α-cristobalite SiO2(101) with 4.9 single silanols per nm², band of the Hf-O stretch of OH bonded to Hf (mixed with the Zr-O stretch of O bonded to Hf and Zr; one mode per cell) at the reacting site after the step Hf-O-H* + ZrCl4 → Hf-O-ZrCl3* + HCl (earlier: HfCl4 binds at O-H and loses Cl as HCl, then H2O replaces the grafted group's Cl with OH, releasing HCl (three times)), 1.6 nm² cell by PBEsol (remark: not checked against measurements; the product may have lower forms; less sure, as it couples to atoms that were held; rough, from few k-points) → in-plane infrared intensity Ix + Iy per cell 510 km/mol